Calculated properties

## gaseous LiF, name: lithium fluoride
G0W0@ωB97X-D3(BJ)//ωB97X-D3(BJ) results
remark: not checked against measurements
ionization energy of occupied level 2, counted from the highest, degenerate levels grouped: 11.9 eV
ionization energy of occupied level 3, counted from the highest, degenerate levels grouped: 32.2 eV

## (111)-oriented polar orthorhombic ZrO2 (space group Pca2_1) between short-circuited (0001)-oriented ruthenium electrodes, 6 cation planes thick, hcp Ru strained to fit the film, abrupt single-domain model, polarization counted from cubic fluorite, with 1 O added for each outermost cation at its top interface
PBEsol with a finer k-mesh on r²SCAN+rVV10 geometries results
remark: not checked against measurements
energy difference between the two polarisation directions (upward minus downward): -0.39 J/m2